Calculated properties

| Crystal | System | Method | Maximum harmonic frequency ω_max [cm⁻¹] |
|---|---|---|---|
| [Co(H2PO4)(H2O)5]⁺(aq) | octahedral, quartet, ligand bound by 1 phosphoryl O, protonated at phosphoryl O ×2; ligand, in any protonation state: phosphate | B3LYP-D4/C-PCM with no outer waters | 3827 |
| [Al(CH4N2O)(H2O)5]³⁺ dissolved in water | octahedral, singlet, ligand bound by 1 carbonyl O; ligand, in any protonation state: urea | B3LYP-D4/C-PCM with no outer waters | 3801 |
| [Zn(NO3)(H2O)5]⁺(aq) | octahedral, singlet, ligand bound by 1 O; ligand, in any protonation state: nitrate | B3LYP-D4/C-PCM with no outer waters | 3825 |
| aqueous [Zr(C2H4NO2)(OH)4]⁻ | distorted octahedral, singlet, ligand bound by 1 amine N and 1 carboxyl O; ligand, in any protonation state: glycinate | B3LYP-D4/C-PCM with no outer waters | 3853 |